Computed values

crystal	space group	case	method	remark	result
aluminium arsenide	F-43m, cubic	knocked-on aluminum atom, single 22.6 eV recoil along [-1 -0.72 0.65] in a 144-atom cell at 0 K, 4-fold As coordination, launched 11° from the vector to a bonded neighbour, initial line of flight passing 0.5 Å from the As atom 2.4 Å ahead	r2SCAN molecular dynamics	-	potential energy over the perfect crystal's (at 37.59 fs) 7.86 eV; potential energy over the perfect crystal's (at 54.05 fs) 9.88 eV; potential energy over the perfect crystal's (at 81.35 fs) 13.14 eV; potential energy over the perfect crystal's (at 123.89 fs) 17.82 eV; potential energy over the perfect crystal's (at 182.15 fs) 18.31 eV; potential energy over the perfect crystal's (at 272.01 fs) 14.49 eV
disilicon dinitride oxide	-	knocked-on silicon atom, sinoite-type, c < b < a setting, N_3O_1 site, 200-atom supercell, 0 K, PKA direction ~3° from [001], 12° from a nearest-neighbour bond direction, impact parameter 0.2 Å to the Si atom 4.8 Å ahead, one run with a 22.6 eV PKA	PBEsol on r2SCAN geometries	not checked against measurements	potential energy over the perfect crystal's (at the trajectory's highest frame) 15.20 eV